{"formula": "bimolecular gas-phase exchange SiH2I2 + SiCl(CH3)3 → SiH2ClI + SiI(CH3)3", "xc": "ωB97M-V//ωB97X-D3(BJ)", "remark": "not checked against measurements", "ΔrH(298 K) [kJ mol⁻¹]": 2.1, "Gibbs free energy change for the reaction at 100 °C and 1 bar [kJ mol⁻¹]": -0.2, "Gibbs free energy change for the reaction at 200 °C and 1 bar [kJ mol⁻¹]": -1.0, "Gibbs free energy change for the reaction at 300 °C and 1 bar [kJ mol⁻¹]": -1.7, "Gibbs free energy change for the reaction at 400 °C and 1 bar [kJ mol⁻¹]": -2.5}
{"formula": "reaction of SiH2Cl2 with CH3C(O)OH to form SiH2ClOC(CH3)(O) and HCl in the gas phase", "xc": "r2SCAN-D4//ωB97X-D3(BJ)", "ΔrH(298 K) [kJ mol⁻¹]": 3.1}
{"formula": "the gas-phase ligand exchange IrCl3 + AlI3 → IrCl2I + AlClI2", "xc": "ωB97M-V//ωB97X-D3(BJ)", "remark": "not checked against measurements; strong spin-orbit coupling is left out", "ΔrH(298 K) [kJ mol⁻¹]": -63.9, "Gibbs free energy change for the reaction at 100 °C and 1 bar [kJ mol⁻¹]": -67.3, "Gibbs free energy change for the reaction at 200 °C and 1 bar [kJ mol⁻¹]": -68.4, "Gibbs free energy change for the reaction at 300 °C and 1 bar [kJ mol⁻¹]": -69.6, "Gibbs free energy change for the reaction at 400 °C and 1 bar [kJ mol⁻¹]": -70.7}
{"formula": "gas-phase oxidative addition Ru(PhEt) + Cl2 → Ru(PhEt)Cl2", "case": "PhEt: ethylbenzene", "xc": "ωB97M-V//ωB97X-D3(BJ) (ωB97X-V for some structures)", "remark": "this method missed its lab check on transition metals' reaction enthalpies", "ΔrH(298 K) [kJ mol⁻¹]": -497.7, "Gibbs free energy change for the reaction at 100 °C and 1 bar [kJ mol⁻¹]": -436.7, "Gibbs free energy change for the reaction at 200 °C and 1 bar [kJ mol⁻¹]": -419.7, "Gibbs free energy change for the reaction at 300 °C and 1 bar [kJ mol⁻¹]": -402.7, "Gibbs free energy change for the reaction at 400 °C and 1 bar [kJ mol⁻¹]": -385.7}
{"formula": "gas-phase abstraction MoH2(EtCp)2 + O → MoH(EtCp)2 + OH", "xc": "ωB97M-V//ωB97X-D3(BJ)", "remark": "this method missed its lab check on transition metals' reaction enthalpies", "ΔrH(298 K) [kJ mol⁻¹]": -154.0, "Gibbs free energy change for the reaction at 100 °C and 1 bar [kJ mol⁻¹]": -163.3, "Gibbs free energy change for the reaction at 200 °C and 1 bar [kJ mol⁻¹]": -165.7, "Gibbs free energy change for the reaction at 300 °C and 1 bar [kJ mol⁻¹]": -168.0, "Gibbs free energy change for the reaction at 400 °C and 1 bar [kJ mol⁻¹]": -170.3}
{"formula": "the gas-phase protolysis ScCl3 + CH3SH → Sc(CH3S)Cl2 + HCl", "xc": "PW6B95-D3(BJ)//ωB97X-D3(BJ)", "remark": "the same calculation in ωB97M-V missed its lab check on transition metals' reaction enthalpies", "ΔrH(298 K) [kJ mol⁻¹]": 71.5}
{"formula": "the gas-phase reaction Ti(N(CH3)2)4 + SiH3NHSiH3 → Ti(N(SiH3)2)(N(CH3)2)3 + HN(CH3)2", "case": "second reactant: a molecular model of an imide bridge; surface modeled: silicon nitride", "xc": "PBE0-D3(BJ)//ωB97X-D3(BJ)", "remark": "not checked against measurements", "ΔrH(298 K) [kJ mol⁻¹]": -29.3}
{"formula": "bimolecular gas-phase exchange Ti(CH3)2Br2 + Al(CH3)3 → Ti(CH3)3Br + Al(CH3)2Br", "xc": "PW6B95-D3(BJ)//ωB97X-D3(BJ)", "remark": "not checked against measurements", "ΔrH(298 K) [kJ mol⁻¹]": 21.2}